| Crystal | Space group | Case | Theory | Remark | Result | lab value |
|---|---|---|---|---|---|---|
| Ba3CdZnSc2As2O5 | I-4m2, no. 119 | (001)-oriented surface | DFT (r2SCAN) | may be polar | surface energy per unit area 0.9 J/m^2 | - |
| In4As2S3 | P1 | - | r2SCAN+rVV10 | - | density 4.86 g/cc; energy above the convex hull of competing phases 39 meV atom⁻¹; cohesive energy of the solid 3.43 eV/atom | - |
| Sb4S3 | R-3m, no. 166 | - | r2SCAN+rVV10 | - | magnetic moment 0.0 μB per atom | - |
| MgAl2O4 | C2/m | - | DFT (r2SCAN) | - | formation energy per atom -3.1 eV/atom | MgAl2O4 (spinel, Fd-3m): formation enthalpy = -552.8 kcal/mol (298 K) |
| V7CrGa4N4 | P63mc, no. 186 | - | DFT (r2SCAN) | - | mean atomic volume 12 Å^3/atom | - |
| Pd5Hg8Te2 | P-4m2, no. 115 | - | r2SCAN+rVV10 | - | calculated band gap 0.0 eV | - |
| AlTiSe3 | Cmc21, no. 36 | - | r2SCAN+rVV10 | - | formation energy per atom -1.1 eV/atom | - |
| Ca2MnAl3 | R-3m | (10-11) surface | DFT (r2SCAN) | - | surface energy per unit area 1.0 J/m^2 | - |
| orthorhombic GeSe | - | - | optB86b-vdW | - | calculated band gap 0.0 eV | band gap = 1.16 eV (orthorhombic) |
| Co3Si5 | C2/m | - | DFT (r2SCAN) | - | compression modulus 211 GPa | - |
| BaZrSnO5 | Pnma, no. 62 | - | DFT (r2SCAN) | - | calculated min. direct gap 3.58 eV | - |
| NbAl2C3 | P3, no. 143 | - | r2SCAN+rVV10 | - | density 4.05 g/cc; energy above the convex hull of competing phases 240 meV atom⁻¹; cohesive energy of the solid 6.34 eV/atom; electronic density of states at the Fermi level N(EF) 0.23 per eV per atom | - |
| Cs2Na2Tc2O3(PO4)2 | P63/m, no. 176 | - | hybrid DFT (HSE06) | - | magnetic moment 0.0 μB per atom | - |
| CuCoIn2Se5 | P1, no. 1 | - | r2SCAN+rVV10 | - | formation energy per atom -0.5 eV/atom | - |
| VCr2CAs | Cmcm, no. 63 | - | DFT (r2SCAN) | - | density 6.61 g/cc; energy above the convex hull of competing phases 143 meV atom⁻¹; cohesive energy of the solid 4.69 eV/atom; electronic density of states at the Fermi level N(EF) 0.47 per eV per atom | - |
| PtSc2O5 | Cc | no spin | DFT (r2SCAN) | - | calculated band gap 1.4 eV | - |
| ScGe3 | Cmmm | - | DFT (r2SCAN) | - | magnetic moment 0.0 μB per atom | - |
| Cd4SnAs4 | P-43m, no. 215 | - | r2SCAN+rVV10 | - | formation energy per atom 0.0 eV/atom | - |
| Mg30CoAlO32 | P4/mmm, no. 123 | - | r2SCAN+U | - | density 3.71 g/cc; energy above the convex hull of competing phases 27 meV atom⁻¹ | - |
| NiPdSi | Pnma, no. 62 | - | DFT (r2SCAN) | - | density 8.59 g/cc; energy above the convex hull of competing phases 22 meV atom⁻¹; cohesive energy of the solid 5.10 eV/atom; electronic density of states at the Fermi level N(EF) 0.20 per eV per atom | - |
| MgHf2O5 | Cmcm, no. 63 | (100)-oriented surface | DFT (r2SCAN) | - | surface energy per unit area 1.1 J/m^2 | - |
| Ru2IrO7 | C2/c, no. 15 | - | r2SCAN+rVV10 | - | formation energy per atom -1.1 eV/atom | - |
| CsAu | Fm-3m, no. 225 | - | hybrid DFT (HSE06) | - | calculated min. direct gap 2.50 eV; calculated band gap including spin-orbit coupling 2.46 eV | CsAu (CsCl type, Pm-3m): optical gap = 2.6 eV (298 K) |
| Mn5NiSi6 | P21/m, no. 11 | - | DFT (r2SCAN) | - | formation energy per atom -0.2 eV/atom | - |